{"compound": "CaNi₄Ge₆", "space_group": "I4̄2m", "method": "DFT (r2SCAN)", "formation energy [eV atom⁻¹]": -0.26}
{"compound": "MgSn₄", "space_group": "P2₁/c", "method": "DFT (r2SCAN)", "DOS at the Fermi level [per eV per atom]": 0.36}
{"compound": "AgMg(CO₃)₂", "space_group": "P1̄", "method": "DFT (r2SCAN)", "electric field gradient V_zz at C [×10²¹ V/m²]": 2.91, "C-site field-gradient asymmetry parameter": 0.26}
{"compound": "LiSrSeCl", "space_group": "R3̄m", "method": "r2SCAN+rVV10", "first-neighbor distance r(Li–Se) [angstrom]": 2.56, "first-neighbor distance r(Sr–Cl) [angstrom]": 2.87}